DFT results

When trigonal Zn2CdMg3Te6 (P3m1) is calculated with PBE, the CBM effective mass is 0.12 m0.

When rhombohedral Nb2LiRbSe6 (R32) is calculated with PBE, the enthalpy of formation is -0.7 eV per atom.

We ran SevenNet-0 (machine-learned potential) on Ir2PdNiSi4 (Pm) (remark: doubtful: it relaxed to a cell whose proportions differ from the given one's by over 8%) and found that its enthalpy of formation is -0.6 eV per atom.

We ran PBEsol on trigonal ordered In0.5Al0.5N (P3m1) (under uniaxial strain of +0.5% in the [0001] direction) and found that its average lateral strain is -0.127 %.

When WHfSe2Te2 (P-6m2) is calculated with r2SCAN+D3(BJ), the crystal density is 8.652 g/cm3, the average distance from each atom to its closest neighbor is 2.708 Å, the cell length a is 3.541 Å, the c is 13.71 Å and the average distance from the Hf site to its 6 nearest neighbors is 2.828 Å.

We ran PBEsol on B1 InP (in the InAs lattice) and found that its average distance from each atom to its closest neighbor is 2.828 Å and its average distance from the P site to its 6 nearest neighbors is 2.828 Å.

When PtPd2 (P-3m1) is calculated with r2SCAN, the D(E) averaged from about 0.2 eV below to about 0.2 eV above EF is 1.912 states/eV per atom and the ⟨vF⟩ is 3.037 10⁵ m/s.

When orthorhombic Nb2TaP3 (Fdd2) (under biaxial strain of +1.5% in the (001) plane) is calculated with PBEsol, the longest P–X distance (X = first-shell neighbor) is 2.548 Å and the ε⊥ (normal to the (001) plane) is -1.370 %.

When orthorhombic Al5Ag2Ni (Pmm2) (under biaxial strain of -1.2% in the (001) plane) is calculated with EAM (force field) (remark: doubtful: it relaxed to a cell whose proportions differ from the given one's by over 8%), the mean atomic volume is 16 Å³/atom.

When trigonal ZnCd2Te3 (P3m1) (under biaxial strain of -1.2% in the (0001) plane) is calculated with HSE06@PBE, the calculated electronic band gap is 1.3 eV.

When a sheet of BaBi2Te4 is calculated with r2SCAN, the conduction band minimum below the vacuum level is 4.6 eV.

We ran PBEsol on monoclinic BiBaO3 (C2/m) (under biaxial strain of +0.5% in the (001) plane) and found that its D(E) averaged from about 0.2 eV below to about 0.2 eV above EF is 0.037 states/eV per atom, its total energy per atom referenced to zero strain is 0.340 meV/atom and its average in-plane stress (σxx + σyy)/2 (tensile > 0) is 0.838 GPa.